Calculated properties

At the PBEsol level, Zr4AlB7 (space group P-6m2) shows an enthalpy of formation of -0.84 eV atom⁻¹.
At the PBEsol level, CdHg4Se5 (space group Imm2) shows an enthalpy of formation of -0.28 eV atom⁻¹.
At the HSE06 level, Ag2AuIn (space group P4/mmm) (remark: doubtful: it includes the strain energy of another functional's geometry) shows an enthalpy of formation of -0.13 eV atom⁻¹.
At the PBEsol level, La2PtAl3 (space group R-3m) shows an enthalpy of formation of -0.73 eV atom⁻¹.
At the PBEsol+SOC level, TiMoP2 (space group P-3m1) shows an enthalpy of formation of -0.96 eV atom⁻¹.
At the N12 level, Zr2CuGe (space group P4/mmm) shows an enthalpy of formation of -0.47 eV atom⁻¹.
According to HSE06, Ir2CuAl6 (space group P-3m1) has an enthalpy of formation of -0.59 eV atom⁻¹.
At the vdW-DF3-opt1 level, Ga2AlBP4 (space group P3m1) shows an enthalpy of formation of -0.27 eV atom⁻¹.
According to WC, Sr2PdPt (space group R3m) has an enthalpy of formation of -0.56 eV atom⁻¹.
According to LDA, Y2Au2Ga (space group Cmmm) has an enthalpy of formation of -0.80 eV atom⁻¹.
At the PBEsol level, Ti2VPd3Ge3 (space group Amm2) (remark: not the ground state; doubtful) shows an enthalpy of formation of -0.61 eV atom⁻¹.
At the AM05 level, TaIrPtAl (space group R3m) (remark: doubtful: it includes the strain energy of another functional's geometry) shows an enthalpy of formation of -0.55 eV atom⁻¹.
At the PBEsol level, Fr2AsIBr4 (space group I4mm) shows an enthalpy of formation of -1.22 eV atom⁻¹.
At the RPA@r2SCAN level, AuRhCuZn (space group F-43m) shows an enthalpy of formation of -0.22 eV atom⁻¹.
According to OFR2, HfPd4Au (space group F-43m) has an enthalpy of formation of -0.43 eV atom⁻¹.
According to OFR2, ScNi4Sb (space group F-43m) (remark: doubtful: it includes the strain energy of another functional's geometry) has an enthalpy of formation of -0.36 eV atom⁻¹.
At the r2SCAN+SOC level, TiNbMg (space group Imm2) (remark: doubtful: it includes the strain energy of another functional's geometry) shows an enthalpy of formation of 0.18 eV atom⁻¹.
At the PET-OMat-S (machine-learned potential) level, BaCu2SiSe2Te2 (space group C2) shows an enthalpy of formation of -0.60 eV atom⁻¹.
According to LDA, La4Pt4Bi3Sb (space group Imm2) (remark: doubtful: it includes the strain energy of another functional's geometry) has an enthalpy of formation of -0.95 eV atom⁻¹.
According to vdW-DF-cx, Ca2Si3GeO10 (space group P-1) (remark: doubtful: it includes the strain energy of another functional's geometry) has an enthalpy of formation of -2.87 eV atom⁻¹.
At the PET-OMat-S (machine-learned potential) level, AuSn2In (space group I-4m2) shows an enthalpy of formation of 0.01 eV atom⁻¹.
At the MACE-MPA-0 (machine-learned potential) level, MgSc2Zn (space group P4mm) shows an enthalpy of formation of -0.13 eV atom⁻¹.
At the LDA level, BaIr2Si2 (space group I4/mmm) (remark: doubtful: it includes the strain energy of another functional's geometry) shows an enthalpy of formation of -0.83 eV atom⁻¹.
According to HSE06, SrZnO2 (space group Cmcm) has an enthalpy of formation of -2.17 eV atom⁻¹.